First-principles data

C6H12CaMnO12 (C2/c) by HSE06 -> theoretical E_g 4.49 eV
Tb5Br8 (C2/m) by HSE06 (remark: 4f levels left out) -> theoretical E_g 0.00 eV
Ge2Br3Cl (C2/m) by HSE06 -> theoretical E_g 2.96 eV
molybdenum oxytrifluoride (Cm) by HSE06 -> theoretical E_g 1.63 eV
Ca2Au3Ga6 (P-62m) by r2SCAN -> theoretical E_g 0.00 eV
trinickel tetrasulfide (C2/m) by HSE06 -> theoretical E_g 0.00 eV
BaYAuSe3 (C2/m) by r²SCAN+rVV10 -> theoretical E_g 0.13 eV
Y2Rh2Sn (C2/c) by HSE06 -> theoretical E_g 0.00 eV